Within AM05, YScGa2O4Se2 (I4mm) is found to have a theoretical energy gap of 0.78 eV.
Within PBEsol+SOC, palladium copper arsenide (Pd2CuAs) (Fm-3m, No. 225) is found to have a theoretical energy gap of 0.00 eV.